[RPBE//r2SCAN+rVV10] bare C54-TiSi2(001), reaction MoO2Br2 → MoO2* + Br* + Br* (in which further bonds part too), 1.57 nm² cell (remark: r2SCAN+rVV10 missed its lab check on barriers; a lower path may exist; its electronic state is in doubt; other bonds change too; the slab has a lower form): transition-state energy (relative to the separated reactants) = -3.61 eV